DFT results

Task: estimate the scalar-relativistic r2SCAN result for a pair of neutral Li and Ba atoms in vacuum (pair energy minus the sum of the isolated-atom energies, lowest state found) (remark: not checked against measurements).
Answer: interaction potential at an internuclear distance of 0.35 Å 967.9 eV, interaction potential at an internuclear distance of 0.4 Å 704.4 eV, interaction potential at an internuclear distance of 0.45 Å 528.5 eV, interaction potential at an internuclear distance of 0.5 Å 404.1 eV, interaction potential at an internuclear distance of 0.6 Å 243.1 eV and interaction potential at an internuclear distance of 0.7 Å 151.2 eV

Task: estimate the scalar-relativistic r2SCAN result for a pair of neutral Cl and Hg atoms in vacuum (pair energy minus the sum of the isolated-atom energies, lowest state found) (remark: not checked against measurements).
Answer: interaction potential at an internuclear distance of 1.3 Å 41.01 eV, interaction potential at an internuclear distance of 1.4 Å 26.46 eV, interaction potential at an internuclear distance of 1.5 Å 16.70 eV, interaction potential at an internuclear distance of 1.6 Å 10.16 eV, interaction potential at an internuclear distance of 1.8 Å 2.960 eV and interaction potential at an internuclear distance of 2 Å -0.012 eV

Task: estimate the scalar-relativistic MP2 result for a pair of neutral F and As atoms in vacuum (pair energy minus the sum of the isolated-atom energies, lowest state found) (remark: not checked against measurements; less sure, as one determinant describes the pair poorly).
Answer: interaction potential at an internuclear distance of 0.25 Å 3657.4 eV

Q: What does scalar-relativistic ωB97M-V give for a pair of neutral Rb and Hf atoms in vacuum (pair energy minus the sum of the isolated-atom energies, lowest state found) (remark: not checked against measurements; lacks spin-orbit coupling, which matters here)?
A: The interaction potential at an internuclear distance of 3 Å is 0.157 eV.

Q: What does scalar-relativistic ωB97M-V give for an isolated pair of neutral B and Ge atoms (lowest electronic state found, relative to the separate atoms) (remark: not checked against measurements)?
A: The interaction potential at an internuclear distance of 0.8 Å is 70.74 eV, the interaction potential at an internuclear distance of 0.9 Å is 45.18 eV, the interaction potential at an internuclear distance of 1 Å is 29.15 eV, the interaction potential at an internuclear distance of 1.1 Å is 18.61 eV, the interaction potential at an internuclear distance of 1.2 Å is 11.34 eV and the interaction potential at an internuclear distance of 1.3 Å is 6.187 eV.

Task: estimate the scalar-relativistic ωB97M-V result for a pair of neutral Sn and Ir atoms in vacuum (pair energy minus the sum of the isolated-atom energies, lowest state found) (remark: not checked against measurements; lacks spin-orbit coupling, which matters here).
Answer: interaction potential at an internuclear distance of 1.8 Å 5.484 eV, interaction potential at an internuclear distance of 2 Å -0.746 eV and interaction potential at an internuclear distance of 2.2 Å -2.930 eV

Task: estimate the scalar-relativistic ωB97M-V result for a pair of neutral Pd and Cd atoms in vacuum (pair energy minus the sum of the isolated-atom energies, lowest state found) (remark: not checked against measurements).
Answer: interaction potential at an internuclear distance of 0.35 Å 8606.2 eV, interaction potential at an internuclear distance of 0.4 Å 5914.4 eV, interaction potential at an internuclear distance of 0.45 Å 4251.7 eV, interaction potential at an internuclear distance of 0.5 Å 3155.5 eV, interaction potential at an internuclear distance of 0.6 Å 1801.7 eV and interaction potential at an internuclear distance of 0.7 Å 1027.9 eV

Q: What does scalar-relativistic MP2 give for a pair of neutral Kr and W atoms in vacuum (pair energy minus the sum of the isolated-atom energies, lowest state found) (remark: not checked against measurements; lacks spin-orbit coupling, which matters here)?
A: The interaction potential at an internuclear distance of 3 Å is 0.084 eV and the interaction potential at an internuclear distance of 3.25 Å is 0.007 eV.

Task: estimate the scalar-relativistic ωB97M-V result for a pair of neutral Se and Pd atoms in vacuum (pair energy minus the sum of the isolated-atom energies, lowest state found) (remark: not checked against measurements).
Answer: interaction potential at an internuclear distance of 0.8 Å 454.6 eV, interaction potential at an internuclear distance of 0.9 Å 284.2 eV, interaction potential at an internuclear distance of 1 Å 175.4 eV, interaction potential at an internuclear distance of 1.1 Å 107.7 eV, interaction potential at an internuclear distance of 1.2 Å 66.37 eV and interaction potential at an internuclear distance of 1.3 Å 40.64 eV

Q: What does scalar-relativistic ωB97M-V give for a pair of neutral Cr and W atoms in vacuum (pair energy minus the sum of the isolated-atom energies, lowest state found) (remark: not checked against measurements)?
A: The interaction potential at an internuclear distance of 0.3 Å is 9825.6 eV, the interaction potential at an internuclear distance of 0.35 Å is 6540.0 eV, the interaction potential at an internuclear distance of 0.4 Å is 4441.6 eV, the interaction potential at an internuclear distance of 0.45 Å is 3089.8 eV, the interaction potential at an internuclear distance of 0.5 Å is 2208.2 eV and the interaction potential at an internuclear distance of 0.6 Å is 1194.8 eV.

Task: estimate the scalar-relativistic r2SCAN result for a pair of neutral N and Ta atoms in vacuum (pair energy minus the sum of the isolated-atom energies, lowest state found) (remark: not checked against measurements; lacks spin-orbit coupling, which matters here).
Answer: interaction potential at an internuclear distance of 0.8 Å 132.0 eV, interaction potential at an internuclear distance of 0.9 Å 73.89 eV, interaction potential at an internuclear distance of 1 Å 40.21 eV, interaction potential at an internuclear distance of 1.1 Å 20.36 eV, interaction potential at an internuclear distance of 1.2 Å 8.443 eV and interaction potential at an internuclear distance of 1.3 Å 1.201 eV

Q: What does scalar-relativistic LDA give for an isolated pair of neutral S and Te atoms (lowest electronic state found, relative to the separate atoms) (remark: not checked against measurements)?
A: The interaction potential at an internuclear distance of 0.25 Å is 8712.4 eV, the interaction potential at an internuclear distance of 0.3 Å is 5814.5 eV, the interaction potential at an internuclear distance of 0.35 Å is 3969.1 eV, the interaction potential at an internuclear distance of 0.45 Å is 2017.6 eV, the interaction potential at an internuclear distance of 0.5 Å is 1506.7 eV and the interaction potential at an internuclear distance of 0.6 Å is 895.1 eV.